Simulation summary

When a-Fe–Co–Si–P (48 at.% Fe, 22 at.% Co, 5 at.% Si and 25 at.% P) is calculated with r²SCAN (remark: a learned potential made the glass), the harmonic heat capacity (100 K) is 0.246 J/(g K), the harmonic heat capacity (150 K) is 0.345 J/(g K), the harmonic heat capacity (200 K) is 0.401 J/(g K), the harmonic heat capacity (250 K) is 0.434 J/(g K), the harmonic heat capacity (300 K) is 0.455 J/(g K) and the harmonic heat capacity (400 K) is 0.477 J/(g K).